First-principles data

With r²SCAN, we obtain for intermetallic MgScRhSn (F-43m) a theoretical band gap E$_{g}$ of 0.00 eV.
Calculations on intermetallic ScTa$_{3}$Ag$_{4}$ (I4mm) with r²SCAN yield a frequency of the lowest Γ-point optical mode (negative values denote imaginary frequencies) of 65.48 cm^-1.
With PET-OMat-S (machine-learned potential), we obtain for ZrAlSe (P4/nmm) an incompressibility of 94 GPa.
With PBEsol+DMFT, we obtain for Nb$_{2}$CdCl$_{6}$ (niobium cadmium chloride) (C2/m) a long-time d-shell moment in the paramagnet (maximum over sites) of 0.299 Bohr magnetons, a max. instantaneous d moment of 1.607 Bohr magnetons and a quasiparticle mass enhancement of 1.411.
Calculations on Ba$_{2}$CoIr$_{3}$As$_{4}$ (barium cobalt iridium arsenide) (C222) with HSE06 yield a formation energy per atom of -0.75 eV/atom.
With HSE06, we obtain for Ni$_{6}$AgSb (nickel silver antimonide) (P-6m2) (using the Ni$_{6}$InSb cell parameters) a total magnetic moment per atom of 0.54 Bohr magnetons per atom.
With r²SCAN, we obtain for CsRb2InBr3Cl (Pm) (-0.8% biaxial strain in the (001) plane) (remark: without LO-TO splitting) a highest Γ-point phonon frequency of 138 cm^-1.
With r²SCAN, we obtain for NaFeO$_{6}$Br (P312) (remark: doubtful: two programs disagree under PBEsol) a frequency of the lowest Γ-point optical mode (negative values denote imaginary frequencies) of 158.6 cm^-1.
With r²SCAN+D3(BJ)-ATM, we obtain for Ga$_{2}$ScAsS$_{3}$ (Cm) (remark: doubtful) a mean clamped-ion dielectric constant of 6.328 and a polarization-averaged long-wavelength refractive index of 2.515.
With r²SCAN, we obtain for CaZrN2 (R-3m) an atomic volume of 13.3 Å³ per atom.
Calculations on InGa$_{4}$As$_{2}$N$_{2}$Sb (Cm) with HSE06 (remark: doubtful: it includes the strain energy of another functional's geometry) yield an enthalpy of mixing ΔH$_{mix}$ from the Cm end members InGa$_{4}$As$_{4}$Sb and InGa$_{4}$N$_{4}$Sb of 79.17 meV atom⁻¹.
With HSE06, we obtain for HfTiCN (P2/m) a density of electronic states g(E) within roughly 0.2 eV on either side of the Fermi level of 0.235 states/eV per atom.
Calculations on intermetallic WMo$_{2}$Ru$_{5}$ (Fmm2) with PET-OMAD-S (machine-learned potential) yield a G$_{VRH}$ of 123.7 GPa, a Young's modulus (Voigt–Reuss–Hill average) of 326.1 GPa, a polycrystalline Poisson's ratio ν (Hill average) of 0.319, a polycrystalline P-wave velocity of 5.981 km/s, an isotropic aggregate V$_{S}$ of 3.087 km/s and an elastic Debye temperature θ$_{D}$ of 426.0 K.
Calculations on PdPt$_{2}$Sb$_{2}$ (palladium platinum antimonide) (R-3m) (uniaxial [1-100] strain of +2%) with PBEsol yield an atomic volume of 19.6 Å³ per atom.
With GW (G₀W₀@r²SCAN), we obtain for In$_{3}$GaP$_{2}$Sb$_{2}$ (C2) ((100) biaxial strain, ε = +1%) a theoretical band gap E$_{g}$ of 0.72 eV.
Calculations on MgLu$_{3}$O (magnesium lutetium oxide) (Pm-3m) (using the MgLa$_{3}$O cell parameters) with PBEsol yield a density of electronic states g(E) within roughly 0.2 eV on either side of the Fermi level of 0.793 states/eV per atom, a direction-averaged ω$_{p}$ of 3.283 eV and a bulk resistivity × MFP, directional mean of 18.38 10⁻¹⁶ Ω m².